Calculated properties

DFT-PBE run on Mg2Zn4SSe5 (P3m1), +1.6% biaxial strain in the (0001) plane finished: mean atomic volume = 24.6 Å3/atom
DFT-r2SCAN run on tetragonal GeSc2Se2Te2 (#119), -2.4% biaxial strain in the (001) plane finished: mean atomic volume = 25.1 Å3/atom